compound, symmetry, measured, method, net magnetic moment μ [μB/atom]
triclinic Mg1 Nb4 O10, #1, -, r2SCAN, 0.0
rhombohedral Cr1 Fe3 O8 Zn2, #166, -, r2SCAN+U, 0.9
tetragonal Al5 Mn2 Ta1, #139, -, r2SCAN, 0.6
triclinic Ca1 Sb2 Te4, #2, -, r2SCAN+rVV10, 0.0
rhombohedral C3 Ti2 V2, #166, -, PBEsol, 0.0
tetragonal Ca1 Sn3 Te4, #123, -, r2SCAN+rVV10, 0.0
monoclinic Ba2 F2 O2, #12, -, r2SCAN, 0.0
CaMnFeGe2, P4/nmm, -, r2SCAN, 0.0
tetragonal Fe4 Ni1, #87, Fe0.8Ni0.2 (alloy): saturation moment per atom 2.22 μB, r2SCAN, 2.4
CuMnTeO6, P42nm, -, r2SCAN, 0.2
monoclinic Mo1 N6 Ti5, #12, -, r2SCAN, 0.0
monoclinic Fe1 Ge1, #12, "Fe1 Ge1 (B20, P213): saturation moment per atom 0.5 μB (bulk, field-saturated helimagnet)", r2SCAN, 1.1